Computed values

## Cd3Zn12CoSe16 (I-43m)
hybrid DFT (HSE06) results
calculated energy gap: 2.2 eV